At the DFT-HSE06 level, ordered YSe0.25S1.75 (space group P1) shows a bulk elastic modulus of 74 GPa. According to r2SCAN+D3(BJ), a P-on-Se substitution (site 4 of 4) in VMo2NbSe8 (space group P-6m2) (1/24 substitution) has a unit-cell parameter a of 3.356 Å, a unit-cell parameter c of 25.46 Å, a doped-site bond distance d_avg, averaged over the 3 nearest neighbours of 2.445 Å and an atomic volume change ΔΩ/Ω0 of -0.478 %. At the DFT-r2SCAN level, a neutral Cu interstitial defect in Gd3AlO6 (space group Cmc21) (relative to the pure elements, supercell of 40 atoms) (remark: doubtful: it includes the strain energy of another functional's geometry) shows an E_f of 4.83 eV. According to r2SCAN+D3(BJ), a 2D slab of diantimony trisulfide (Sb2S3) (space group P-1) (2 monolayers) has a hole effective mass (harmonic mean over directions) of 1.360 m_e. According to DFT-r2SCAN, Rb2AgNbS4(010) surface (space group Fddd) (10.1-Å-thick slab) has a calculated lowest direct band-gap energy E_dir of 1.612 eV. At the PET-OMat-S (machine-learned potential) level, Co8NiAg (space group P3m1) shows a bulk elastic modulus of 171 GPa. According to HSEsol, H substituting for O (site 2 of 2) in a sheet of MoO2Cl2 (1 in 8) (remark: doubtful: the result may have an error that comes from the set-up or the analysis) has a maximum local spin moment of 0.435 μ_B. According to MACE-MPA-0 (machine-learned potential), Co5Ni3B4 (space group Amm2) has a volume per atom of 8.7 Å^3/atom. At the DFT-r2SCAN level, Na2CdSiSe4 (space group I-42m) shows a hole effective mass (harmonic mean over directions) of 0.917 m_e. At the rMS-RPBEl level, U2O2Cl5 (space group Cmmm) shows a maximum local spin moment of 1.588 μ_B. According to DFT-HSE06, Ti2Au2AlTl (space group P-4m2) has a Voigt–Reuss–Hill shear modulus of 49.72 GPa, an E_VRH of 131.6 GPa, an enthalpy of mixing ΔH_mix from the F-43m end members TiAuAl and TiAuTl of -2.949 meV/atom, a polycrystalline Poisson's ratio ν (Hill average) of 0.324, a polycrystalline longitudinal sound velocity of 4.347 km/s and a polycrystalline shear wave velocity of 2.220 km/s. According to DFT-r2SCAN, a Si-on-Al substitution (4-fold site) in Hf2Zr2Al2C5 (space group Cm) (1/6 substitution) has a substitution energy E_sub of 0.18 eV. According to B3PW91, a Sb-on-P substitution (site 3 of 3) in In5AlP3As3 (space group P1) (1/6 substitution) has a calculated largest Eg near the Fermi energy of 1.220 eV and a calculated E_gap (HOMO-LUMO) of 1.220 eV. According to N12, a Pt-on-Au substitution in Zr2AuAl2 (space group P4/mbm) (1/8 substitution) has a near-Fermi-level density of states (DOS, window half-width ≈ 0.4 eV) of 0.440 states/eV per atom. At the MVS level, a Sb-on-Si substitution (next to 6 Ni, 1 Ru and 6 Si) in RuNi3Si4 (space group R3) (1/16 substitution) shows a near-Fermi-level density of states (DOS, window half-width ≈ 0.4 eV) of 0.289 states/eV per atom. At the DFT (LDA) level, the (11-20) surface of Sc4GaC2Sb (space group P-6m2) (6.6 Å film) shows a near-Fermi-level density of states (DOS, window half-width ≈ 0.2 eV) of 0.281 states/eV per atom. According to r2SCAN+SOC, a neutral As vacancy (site 4 of 5) in Ga3Al3NAs5 (space group Pm) (24 atoms per supercell) has a near-Fermi-level density of states (DOS, window half-width ≈ 0.4 eV) of 0.102 states/eV per atom. At the LAK level, a 2D slab of bismuth diselenide (BiSe2) (space group C2/m) (3 monolayers) shows a CBM depth below vacuum of 3.73 eV. At the DFT (LDA) level, I substituting for Se (next to 3 Cd and 3 Pb) in Pb4CdSe2Te3 (space group Cm) (1 in 6) shows a calculated largest Eg near the Fermi energy of 0.470 eV and a calculated E_gap (HOMO-LUMO) of 0.000 eV. At the GAM level, Cd5HgS3Se3 (space group Cm) shows a calculated largest Eg near the Fermi energy of 0.755 eV and a calculated E_gap (HOMO-LUMO) of 0.755 eV. At the OFR2 level, a neutral F interstitial in InMnGaF6 (space group P312) (27-atom cell, from the pure elements) (remark: doubtful: it includes the strain energy of another functional's geometry) shows an E_f of -2.02 eV. At the rev-vdW-DF2 level, NbW3S7Se (space group P3m1) shows a near-Fermi-level density of states (DOS, window half-width ≈ 0.4 eV) of 0.217 states/eV per atom. According to sX-LDA, the (010) surface of Al2Te3 (space group Cc) (19.0 Å film) has an E_vac − E_VBM of 5.55 eV. At the DFT-HSE06 level, a neutral Pb vacancy (site 2 of 2) in Pb4GeTe5 (space group C2/m) (30 atoms per supercell) shows a calculated largest Eg near the Fermi energy of 1.173 eV and a calculated E_gap (HOMO-LUMO) of 0.000 eV.